Simulation summary

1. CaScHfPt2 (I-4m2): DFT-r2SCAN permittivity at 633 nm (ε1) 1.9, permittivity at 633 nm (ε2) 12